Calculated properties

r²SCAN+rVV10 run on C11H9NO2Se (P-1) finished: n(C 2p) per atom summed over filled states = 2.9, DOS-weighted average of E − E_VBM over occupied C 2p states = -4.19 eV, n(H 1s) per atom summed over filled states = 0.7, DOS-weighted average of E − E_VBM over occupied H 1s states = -5.25 eV, n(O 2p) per atom summed over filled states = 4.8, DOS-weighted average of E − E_VBM over occupied O 2p states = -1.87 eV
r2SCAN run on SrAg2ScF8 (P-1) finished: elastic constant C24 = 3.3 GPa, elastic constant C25 = 1.0 GPa, elastic constant C26 = -5.9 GPa, elastic constant C34 = 12.7 GPa, elastic constant C35 = -3.4 GPa, elastic constant C36 = -7.0 GPa